According to r2SCAN + Boltzmann transport with a constant relaxation time, D024 TiPd₃ (r2SCAN-optimized geometry) (remark: this method missed its lab check on Hall coefficients for a constant mean free path) has an initial slope dρ_H/dB of the ordinary Hall resistivity for B ∥ a at 295 K (negative if electron-like) of 24.8 ×10⁻¹⁰ m³/C, a weak-field ordinary Hall constant at 295 K for a c-axis field (positive if hole-like) of 39.9 ×10⁻¹⁰ m³/C and a 295 K ordinary Hall coeff. (low field, avg. over directions, − for electrons, + for holes) of 29.8 ×10⁻¹⁰ m³/C.
According to HISS, a Ge dangling bond, two Ge and one Si backbonds, near the SiO₂/Si₀.₂₅Ge₀.₇₅(001) interface with relaxed Si₀.₂₅Ge₀.₇₅ (0.5 Å into the Si0.25Ge0.75 from interface 2, total charge +1, reaction: Ge-H + H on an anion → bare Ge + H2) (remark: one path at one site in one model; the same calculation in HSE06 missed its lab check) has an activation barrier in the forward direction of 0.53 eV, a backward barrier of 0.24 eV and an energy of reaction (final minus initial state) of 0.29 eV.
At the LDA level, HfO₂ (Pca2₁) doped with Ce at 6.25% of the cation sublattice (uniform cation-plane-crossing switching path through Pbcm (oxygen crosses), (111) film, ε_biax = -2%, one quasirandom Hf₃₀Ce₂O₆₄ cell) (remark: not checked against measurements) shows an activation barrier for ferroelectric switching of 142.1 meV per formula unit, an energy difference between the reversed and initial states at fixed dopant positions of 6.1 meV per formula unit and a spontaneous polarization Ps (half the switched charge along c) of 67.5 μC/cm².
According to r2SCAN, an O atom (neighbours Zn at 2.07 Å (which has 4 O), In at 2.10 Å (5 O), In at 2.18 Å (5 O), In at 2.32 Å (4 O); 2.56 Å from the defect) at an O vacancy (charge +1; the missing O was bonded to 2 In, 1 Ga and 1 Zn; nearest metals Zn at 2.2 Å, In at 2.3 Å, In at 2.3 Å, Ga at 2.5 Å and Zn at 3.3 Å) in InGaZnO₄ in the amorphous phase (remark: a learned potential made the glass; the structure isn't a minimum in HSE06; it may ionize in a larger cell; this form is never the stable one in HSE06) has a s-channel spin population in the atom's projector augmented-wave sphere of 0.010 electrons and a p-projected spin density integrated over the atomic PAW sphere of 0.052 electrons.
At the r2SCAN+rVV10 level, O on Se's site beside O on Se's site in the same plane in free-standing monolayer 2H-WSe2 shows a stable charge state at midgap Fermi level of 0.00 e.
At the LDA level, anatase-type TiO₂ doped with 2 Ti-site Sc and 2 O-site Cl per 8 formula units (most stable configuration found, fully relaxed cell, P1 symmetry, ideal anatase axes with a ≤ b) (remark: the same calculation in PBEsol on the r2SCAN+rVV10 structure missed its lab check) shows an optical relative permittivity parallel to a of 5.47, a high-frequency dielectric constant along b of 5.52 and an ε∞ along c of 4.61.
At the r2SCAN+rVV10 level, epitaxial Zn strained to the in-plane lattice of Au(100) (θ = 1 ML) shows a work function Φ of 4.20 eV, a nearest-neighbor distance from the first layer to substrate Au of 2.67 angstrom, a Bader atomic charge averaged over the first layer of 0.33 e and an abs(μ_spin) per atom (Hirshfeld, top layer) of 0.00 μB.
At the r2SCAN level, aluminum diffusion by exchange with a vacancy in ZrB₂ (zirconium diboride) (P6/mmm) (Zr sublattice, paired with V_Zr, rich limits at the elemental references or the onset of spontaneous vacancy formation, other compounds not considered) (remark: this method missed its lab check; may not be converged with the cell's size; diffusion in real samples may be far faster) shows a Zr-rich activation energy for diffusion via equilibrium vacancies of 10.07 eV and a B-rich activation energy for diffusion via equilibrium vacancies of 6.88 eV.
At the rev-vdW-DF2 level, TaCp(CO)4 adsorbed on Al-terminated Al3Ta(110) precovered with 17.2 Al per nm² (1.86 nm² cell) (remark: this method missed its lab check on clean surfaces) shows an adsorption energy E_ads (negative = bound) of -0.55 eV and a ΔE_ads relative to the clean surface (positive = weaker adsorption) of 0.31 eV.
According to transition-state theory on r2SCAN+rVV10, one Kr atom in amorphous Si3N4 (at one cell's bottleneck, in a ring of 7 Si and 7 N atoms, centred 1.59 Å from the nearest atom of the undisturbed glass, closest contact Kr to N 2.48 Å) (remark: not checked against measurements; a learned potential made the glass; bonds of the glass change; uncertain by an order of magnitude or more; a real film may be far more permeable) has a log10(P in mol/m/s/Pa) for the given cell, dilute-gas regime, 25 °C of -177.5, a log10(P in mol/m/s/Pa) for the given cell, dilute-gas regime, 200 °C of -117.3, a log10(P in mol/m/s/Pa) for the given cell, dilute-gas regime, 400 °C of -86.7 and a log10(P in mol/m/s/Pa) for the given cell, dilute-gas regime, 900 °C of -55.9.
According to r2SCAN+rVV10, Be-doped, O-deficient tetragonal Hf₀.₅Zr₀.₅O₂ (P42/nmc) with Be on 3.12% of cation sites and compensating vacancies on 1.56% of O sites (in-plane cell vectors of the polar phase's (111) plane scaled by 0% biaxial strain, own orientation of lowest energy, one special quasi-random Zr₁₆Hf₁₅BeO₆₃ cell) (remark: not checked against measurements; the tetragonal cell is distorted, and is tetragonal only on average) has a minimum pseudocubic lattice parameter of 5.070 angstrom, an intermediate-length cell edge in the pseudocubic setting of 5.092 angstrom and a largest of the three pseudocubic cell lengths of 5.154 angstrom.
At the rev-vdW-DF2//r2SCAN+rVV10 level, the etch step *PtO + *O → PtO2(g) (the Pt is an adatom, and takes O from the terrace) on Pt(111) with 0.9 O/nm² on the terrace (cell area 1.07 nm²) (remark: not checked against measurements; its electronic state is in doubt) shows a ΔE_rxn (to separated products) of 2.37 eV, a reaction energy excluding product desorption of 0.32 eV and a desorption energy of the volatile product of 2.05 eV.
According to one-shot HSE06 on r2SCAN+rVV10 orbitals and geometries, a free-standing (101) slab of tetragonal (P42/nmc) HfO₂ with 5 cation layers (3.6 × 3.6 × 5.2 Å cell setting, +3% equibiaxial strain, adsorbate-free, no symmetry breaking allowed) (remark: this method missed its lab check; keeps its phase only while its symmetry is held; the k-mesh can miss a band edge) has an ionization energy from the bulk VBM averaged over both surfaces of 8.14 eV.
According to PW6B95-D3(BJ)//ωB97X-D3(BJ), an intermediate of the gas-phase ligand exchange Ni(CH2CHCH2)Cp + AlH3 → NiH(CH2CHCH2) + AlH2Cp (singlet, with both the old and the new bonds) (remark: not checked against measurements) has a ΔH(298 K) relative to separated reactants of -81.9 kJ/mol.
According to r2SCAN, the V_O+H complex in a-GaZnO with Ga:Zn = 2:1 (charge state +1, H bonded to two Ga atoms (1.59 and 1.99 Å), closest O 2.59 Å away from H) (remark: a learned potential made the glass; this method's wavenumbers just missed their lab check) has a highest-frequency H vibrational mode (harmonic) of 1798 cm^-1 and a Bader net charge on hydrogen of -0.42 e.
According to r2SCAN+rVV10, the reaction BuSH → C4H9S* + H* (by C-H scission; BuSH = butanethiol) on clean (001) surface of C54-type TiSi₂ (supercell area of 1.57 nm²) (remark: other bonds change too; the slab has a lower form) has a Bader partial charge on the reacting Ti atom in the transition-state structure of 1.38 e, a Bader partial charge on the reacting Si atom in the transition-state structure of -0.27 e, a Bader partial charge on the reacting C atom in the transition-state structure of -0.32 e and a Bader partial charge on the reacting H atom in the transition-state structure of -0.29 e.
At the r2SCAN+rVV10 level, Y(MeCp)3 adsorbed on hydroxylated α-Al2O3(0001), with 15.3 bridging OH per nm² (coverage 0.73 per nm², intact) shows a net Bader charge of the adsorbate of 0.00 e and a vacuum energy level shift on adsorption of 0.02 eV.
According to transition-state theory on rev-vdW-DF2//r2SCAN+rVV10, (1,3-cyclohexadiene)(p-cymene)ruthenium adsorbed on a full inhibitor layer of aniline (bound by aniline → C6H6N* + ½ H2; 1.9 per nm²), less one molecule per cell, on pristine Ru(0001) (supercell area of 1.57 nm²) (remark: not checked against measurements; crowded by its periodic images; with estimated vibrations) has an activation energy for molecular desorption from the Arrhenius equation at 250 °C of 2.35 eV, a decadic logarithm of the molecular desorption rate constant in s⁻¹ at 150 °C of -8.3, a decadic logarithm of the molecular desorption rate constant in s⁻¹ at 250 °C of -2.9 and a decadic logarithm of the molecular desorption rate constant in s⁻¹ at 350 °C of 0.7.
At the rev-vdW-DF2//r2SCAN+rVV10 level, the etch step (*O)Si(CH3)3 + FNO(g) → (*O)SiF(CH3)2 + CH3(NO)(g) (FNO replacing CH3) on α-cristobalite SiO2(101) with 2.4 OSiMe3 and 2.4 OH per nm² (1.63 nm² cell) (remark: r2SCAN+rVV10 missed its lab check on barriers; a lower path may exist) shows a reaction barrier with respect to the adsorbed reactant of 1.20 eV, a transition state energy with respect to the separated reactants of 1.10 eV and an Ea,overall (largest rise from any state to a later one, incl. desorption) of 1.20 eV.
At the harmonic transition-state theory on r2SCAN+rVV10//rev-vdW-DF2 level, the Langmuir–Hinshelwood reaction between Al(N(CH₃)₂)2* and ScCl₃* yielding Al(N(CH₃)₂)2Cl* and ScCl₂* on the Al/Sc-terminated Al₃Sc(111) slab (remark: the same calculation in rev-vdW-DF2 missed its lab check on barriers) shows a log10 of the forward rate coefficient in s⁻¹ per surface site at 200 °C, for unit coverages of the reactants of 1.2, a log10 of the forward rate coefficient in s⁻¹ per surface site at 300 °C, for unit coverages of the reactants of 3.1, a log10 of the forward rate coefficient in s⁻¹ per surface site at 400 °C, for unit coverages of the reactants of 4.5 and a log10 of the reverse rate coefficient in s⁻¹ per surface site at 300 °C, for unit coverages of the reacting species of 9.8.
According to a collision-limit estimate on PBE0-D3(BJ), the gas-phase reaction [Mg(OEt)2]2 → 2 Mg(OEt)2 (remark: not checked against measurements) has a log10 of an upper bound on the high-pressure rate constant in s⁻¹ at 200 °C of -11.7, a log10 of an upper bound on the high-pressure rate constant in s⁻¹ at 300 °C of -6.2 and a log10 of an upper bound on the high-pressure rate constant in s⁻¹ at 400 °C of -2.3.
According to r2SCAN+rVV10 on rescaled rev-vdW-DF2 geometries, the Al_Nb defect 4.1 Å beneath the Si-terminated (10-12) surface of NbSi₂ (remark: the same calculation in rev-vdW-DF2 missed its lab check on pure metals) has a formation energy of substitutional Al on the Nb site (referenced to the elemental solids) of 3.30 eV.
According to DD-PBE0 on HSE06 geometries, the (V_Ga–Ge_Ga) defect complex in beta-gallium oxide (C2/m) (charge -1, spin 1/2, on the Ga site with 4 O at a mean 1.84 Å and the Ga site with 4 O at a mean 1.84 Å, about Cs symmetry, nucleus: Ga with 6 O at 1.91 to 2.12 Å, 2.01 Å from the atom with the most spin) (remark: this charge is never the stable one; the isotropic part lacks core polarization) has an isotropic hyperfine parameter a(⁶⁹Ga) of -78.5 MHz and a b(⁶⁹Ga) (axial hf term, A∥ = a + 2b) of 0.73 MHz.
At the RPBE level, the self-adatom on the (110) surface of face-centered cubic iridium (ideal, unreconstructed surface) (remark: not checked against measurements) shows a ΔEf (bulk reference) of 0.55 eV.